[GGA-PBEsol] bare AlN(10-10), band of the Al-O stretch of O bonded to Al and Mo (mixed with the Mo-O stretch of O bonded to Al and Mo; motion of the slab's own bonds; one mode per cell) at the reacting site after the step MoO2Cl2 → MoO2Cl* + Cl*, 0.9 nm² cell (remark: the product may have lower forms): harmonic wavenumber = 651 cm-1
[r²SCAN] diamond-cubic Ge (space group Fd-3m), interstitial H next to interstitial H, at the measured lattice, charge 0, Cs symmetry, local vibrational mode: the highest of 4, mainly a stretch of H-H (remark: the cell may be too small): harmonic wavenumber = 4049 cm-1, harmonic wavenumber (64-site cell, one k-point) = 4033 cm-1, harmonic wavenumber (D in place of H at both of the defect's H) = 2864 cm-1
[HSE06 at r2SCAN's lattice] monoclinic HfO2, complex of Hf-site Si and Hf-site Sn, charge +1, C1 symmetry, local vibrational mode: the highest of 3, mainly a stretch of O-Si (remark: its lab check passed, but had no case like this): harmonic wavenumber = 934 cm-1
[rev-vdW-DF2] a-SiO2 terminated by OH at an areal density of 4.1 nm⁻², band of the bend of OH bonded to Si (mixed with the rock of CH3 bonded to N; 2 modes per cell) at the reacting site after the step O-H* + O-Hf(C5H5)(NMe2)2* → (O)2Hf(C5H5)(NMe2)* + HNMe2 (earlier: HfCp(NMe2)3 binds at O-H and loses NMe2 as HNMe2), simulation cell of 1.5 nm² (remark: such values missed their lab check in r2SCAN+rVV10; one small patch, and a learned potential made the glass; the product may have lower forms): harmonic wavenumber (intensity-weighted mean) = 1122 cm-1
[rev-vdW-DF2] Si(001)-(2×1):H surface (termination intact outside the sites involved), band of the symmetric Ge-H stretch of GeH3 bonded to Si (2 modes per cell) at the reacting site after the step Ge2H6(g) → GeH3* + GeH3* (at the two atoms of one dimer (bare Si and bare Si)), simulation cell of 2.4 nm² (remark: the product may have lower forms): harmonic wavenumber (intensity-weighted mean) = 2039 cm-1
[r²SCAN] α-Al2O3 (space group R-3c, No. 167), complex of Al-site Si and a H interstitial, charge 0, C1 symmetry, local vibrational mode: the 3rd highest of 3, a bend or wag of H across its bond to Si (remark: the structure may be metastable in r2SCAN): harmonic wavenumber = 1174 cm-1, harmonic wavenumber (D in place of the defect's H) = 905 cm-1, harmonic wavenumber (³⁰Si in place of ²⁸Si at the defect's Si) = 1174 cm-1
[r²SCAN] GaN, complex of Ga-site Fe and a H interstitial, charge 0, Cs symmetry, local vibrational mode: the 2nd highest of 4, a bend or wag of H across its bond to N: harmonic wavenumber = 883 cm-1, harmonic wavenumber (¹⁵N in place of ¹⁴N at an N 1.03 Å from the defect's H) = 880 cm-1
[HSE06 at r2SCAN's lattice] β-Si3N4, complex of Si-site B and Si-site Hf, charge 0, C1 but nearly Cs symmetry, local vibrational mode: the highest of 3, mostly of atoms other than the defect's B, in a phonon gap (remark: its lab check passed, but had no case like this): harmonic wavenumber = 827 cm-1